{"formula": "Hf0.5Zr0.5O2:(Al,P) in the polar Pca2₁ phase, on 3.12% and 3.12% of cation sites respectively", "case": "zero stress, one Hf15Zr15AlPO64 special quasirandom structure (SQS)", "xc": "r2SCAN+rVV10", "ECN of P": 4.0, "average bond distance of P to its bonded neighbors [Å]": 1.555, "ECN of O": 3.1, "average bond distance of O to its bonded neighbors [Å]": 2.083}